DFT results

We ran PBEsol on Ag3TlTiS4 (P-43m) and found that its orientationally averaged electronic relative permittivity ε_r,∞ is 6.687, its mean long-wavelength refractive index is 2.586 and its optical birefringence (extraordinary minus ordinary) is 0.000.

We ran AK13 on rhombohedral Ag2PbSnCl6 (R3, #146) (remark: doubtful) and found that its orientationally averaged electronic relative permittivity ε_r,∞ is 3.456, its mean long-wavelength refractive index is 1.859 and its optical birefringence (extraordinary minus ordinary) is -0.044.

We ran r2SCAN on rhombohedral ZnHfS3 (R-3c, #167) and found that its orientationally averaged electronic relative permittivity ε_r,∞ is 8.143 and its mean long-wavelength refractive index is 2.854.

When BiGaO3 (Pcca) (+1.2% uniaxial strain along [001]) is calculated with PBEsol, the orientationally averaged electronic relative permittivity ε_r,∞ is 5.299 and the mean long-wavelength refractive index is 2.302.